First-principles data

- InSi₂HS (P3m1, trigonal): rev-vdW-DF2 bulk modulus 30 GPa
- Sn₃Ge₄C (P3m1, trigonal), +1% [0001] uniaxial strain: PBEsol lowest q = 0 optical phonon frequency ν_opt (minus sign if imaginary) 33.33 cm-1
- perovskite AlTi₃C: r2SCAN (remark: without LO-TO splitting) top zone-centre optical mode 693 cm-1
- AuKSe₂ (P4/mbm, tetragonal): optB88-vdW theoretical bandgap energy 0.6 eV
- GaAl₂Sc₃N₆ (P3m1, trigonal): PET-MAD-S 1.6+D3(BJ) (machine-learned potential) lowest q = 0 optical phonon frequency ν_opt (minus sign if imaginary) 78.85 cm-1
- ordered Mg₀.₅Zn₀.₅ThN₂ (Pmm2, orthorhombic): revM11 theoretical minimum vertical band gap 6.299 eV
- RhNbZr₂ (P4/mmm, tetragonal), in the unit cell of Zr₂NbAu: PBEsol density of electronic states g(E) within roughly 0.2 eV on either side of the Fermi level 1.117 states/eV per atom, average band velocity magnitude at E_F 3.536 10⁵ m/s, ħω_p (directional average) 5.060 eV, ab-plane unscreened plasma frequency 5.250 eV, unscreened plasma frequency along c 4.656 eV, mean ρ_0 × λ over crystal directions 8.427 10⁻¹⁶ Ω m²
- BaPdNiAl (R3m): r2SCAN density of electronic states g(E) within roughly 0.2 eV on either side of the Fermi level 0.515 states/eV per atom, average band velocity magnitude at E_F 4.524 10⁵ m/s, ħω_p (directional average) 4.396 eV, ab-plane unscreened plasma frequency 5.166 eV, mean ρ_0 × λ over crystal directions 14.41 10⁻¹⁶ Ω m², basal-plane ρλ 10.77 10⁻¹⁶ Ω m²
- AlCo₇ (Fm-3m, cubic), +1.5% [001] uniaxial strain: r2SCAN mean atomic volume 11 Å³ per atom
- Li2CdSiSe3Te (Cm): r²SCAN+D3(BJ) theoretical bandgap energy 1.8 eV
- AuZrBeLi (F-43m, cubic): r2SCAN formation energy from the elements -0.3 eV per atom
- ordered Hf₀.₅Ti₀.₅SeTe (P3m1, trigonal), (0001) in-plane biaxial strain of +2%: r²SCAN+rVV10 (remark: without LO-TO splitting) top zone-centre optical mode 270 cm-1